DFT results

Within r2SCAN+rVV10//rev-vdW-DF2, solid Cr(C7H5F3)(CO)3 (C7H5F3 has SMILES FC(F)(F)c1ccccc1) (molecular crystal in the P21/c structure, primitive cell of 4 formula units) (remark: the same calculation in rev-vdW-DF2 missed its lab check on differences between like compounds; melting and decomposition are ignored; a free molecule wasn't fully relaxed; a very soft mode may overstate the entropy and pressure) is found to have a decadic logarithm of the saturation pressure p$_{sat}$ in Pa at 25 °C of -2.1, a decadic logarithm of the saturation pressure p$_{sat}$ in Pa at 75 °C of 0.6, a decadic logarithm of the saturation pressure p$_{sat}$ in Pa at 125 °C of 2.6 and an equilibrium sublimation temperature at p = 1 Torr of 385 K.